| crystal | symmetry | functional | remark | energy of mixing from CuCl and CuBr in the P63mc structure [meV/atom] |
|---|---|---|---|---|
| monoclinic ordered CuBr₀.₅Cl₀.₅ | Cm | DFT-LDA | doubtful: it includes the strain energy of another functional's geometry | 3.235 |